Calculated properties

Crystal & Case & Method & Remark & NQCC C_Q for ¹⁷O [MHz] \\
\hline
amorphous In-Ga-Zn-O (In:Ga:Zn = 2:1:3) & O atom (bonded to 1 In, 1 Ga and 2 Zn; 2.84 Å from the defect) at an O vacancy holding one H (charge +1; as H on metal; the missing O was bonded to 1 In, 2 Ga and 1 Zn; nearest metals Ga at 1.8 Å, Zn at 2.0 Å, Ga at 2.3 Å, In at 2.6 Å and In at 3.3 Å) & HSE06 on r²SCAN geometries & such values missed their lab check; a learned potential made the glass & -2.48 \\
amorphous InGaZnO4 of low density (4.75 g/cm³) & O atom (bonded to 2 In and 1 Ga at 1.81 to 2.10 Å), defect-free, quenched sample 6 & r²SCAN with semicore states & such values missed their lab check; a learned potential made the glass & 4.39 \\